At the transition-state theory on r²SCAN+rVV10 level, the reaction MoCl5 → MoCl4* + Cl* at a full inhibitor layer of (dimethylamino)trimethylsilane (bound by SiMe3(NMe2) + H* → SiC3H9* + C2H7N; 3.0 per nm²) on hydroxylated m-ZrO$_2$($\bar{1}$11), bridging OH coverage 4.5 nm⁻² (supercell area 1.33 nm², p$_{gas}$ = 10 Pa) (remark: not checked against measurements; from a constrained structure, not a true saddle; the top may be a constrained point on the way into the layer; with estimated vibrations) shows a log10 of the prefactor of the reaction from the adsorbed state in s⁻¹ (400 °C) of 12.0 and a log10 of the rate constant of the reaction from the adsorbed state in s⁻¹ (400 °C) of 4.9.

At the CCSD(T)//ωB97X-D3(BJ) level, gaseous Y(OMe) (name: methoxoyttrium) (remark: not checked against measurements) shows a vertical ionization energy of 6.13 eV and an adiabatic ionization energy of 6.08 eV.

According to r²SCAN+rVV10, vacancy-compensated La-doped Hf$_{0.5}$Zr$_{0.5}$O$_2$ (monoclinic, P21/c) with 12.5% La on cation sites and 3.12% vacancies on O sites (in-plane lattice fixed to the polar phase's (111) plane at +2% biaxial strain, most stable orientation of this phase, one Hf$_{14}$Zr$_{14}$La$_4$O$_{62}$ special quasirandom structure) has an effective coordination number of La of 6.6, a mean bond length of La of 2.398 Å, an effective coordination number of Hf of 6.4, a mean bond length of Hf of 2.119 Å, an effective coordination number of Zr of 6.4 and a mean bond length of Zr of 2.137 Å.

At the r2SCAN meta-GGA level, an O atom (bonded to 2 In and 1 Ga; 3.21 Å from the defect) at an O vacancy holding one H (charge +1; as H on metal; the missing O was bonded to 3 In; nearest metals In at 2.0 Å, In at 2.2 Å, In at 2.5 Å, Ga at 3.4 Å and In at 3.4 Å) in a-In-Ga-O (cation ratio In:Ga = 1:1) (remark: not checked against measurements; a learned potential made the glass; without the cell's charged background, about 0.2 eV higher per unit of positive charge; with the core hole its sign may differ) shows an initial-state O 1s binding-energy shift (relative to its element's mean in the defect-free film) of 0.06 eV and an initial-state O 1s binding-energy shift (relative to the same atom without the defect) of 0.06 eV.

According to r²SCAN+rVV10//rev-vdW-DF2, splitting of chemisorbed or physisorbed CHCHCHCCH into CHCHCCH* + CH* on aluminum-terminated θ-CuAl$_2$(001) (remark: not checked against measurements) has a reaction energy (each species adsorbed separately) of 0.20 eV.

According to rev-vdW-DF2, the band of the C-H stretch of CH2 bonded to C and three Ru (the lower in wavenumber of 2 such; one mode per cell) at the reacting site before the step Et* + H* → C2H6 (earlier: C2H6 dissociates at a bond to H) on bare (0001)-oriented Ru (1.0 nm² supercell) has a mean length of the stretching bonds of 1.171 Å.

At the r²SCAN+rVV10 level, layered hexagonal (held flat) Al0.67Sc0.33N with B on 2.08% of the cation sites (stress-free, one quasi-random Al31Sc16BN48 cell) shows a volume per cation site of 21.70 Å³ and a c/a ratio of 1.268.

According to RPBE on r²SCAN geometries, Cu incorporated on the vanadium sublattice ($\mathrm{Cu_{V}}$) in vanadium nitride (P$\bar{6}$m2) (remark: not checked against measurements) has a solution energy (against bulk Cu and bulk V) of 4.46 eV.

At the CCSD(T)//ωB97X-D3(BJ) level, the removal of NH$_2$ from gaseous GeCl$_3$(NH$_2$) to leave GeCl$_3$ (remark: not checked against measurements) shows a bond dissociation energy at 0 K of 3.66 eV.

According to r2SCAN meta-GGA, P at the coincidence interface of Rh(111) with N-terminated wurtzite AlN(000-1) (substituting on the most open Rh site, one solute atom per 0.75 nm², matched at 4:3 surface cells, rotated by 30°, AlN strained by -0.1% and -0.1%) (remark: not checked against measurements; an idealized interface, with no sites tried inside the AlN) has a segregation energy from a substitutional site in bulk Rh (negative if bound) of -1.67 eV.

At the optB88-vdW//r²SCAN+rVV10 level, the reaction Hf(NMe2)4 → C8H23HfN4* + H* (by C-H scission; Hf(NMe2)4 = tetrakis(dimethylamido)hafnium) at a full inhibitor layer of pyridine (bound by pyridine → C5H4N* + ½ H2; 4.6 per nm²), less one molecule per cell, on bare (110) face of molybdenum (1.54 nm² surface unit cell) (remark: not checked against measurements) shows a transition-state energy (relative to the separated reactants) of 0.15 eV, an activation barrier (from the adsorbed state) of 0.94 eV, a shift of the transition-state energy by the inhibitor (inhibited less uninhibited surface, each at its best site) of 2.92 eV and a reaction energy (from the separated reactants to the adsorbed products) of -0.44 eV.

According to HSE06 hybrid DFT, an O atom (bonded to 3 Hf at 2.04 to 2.11 Å; 4.2 Å from the defect's centre; 1.6 Å into the amorphous HfO2 from the interface) at interstitial H (charge +1; 4.6 Å into the amorphous HfO2 from the interface) in a stack of a-HfO$_2$/a-SiO$_2$ stack (remark: one small model of the interface) has an intrinsic-atomic-orbital (IAO) charge of O (ground state) of -0.76 e.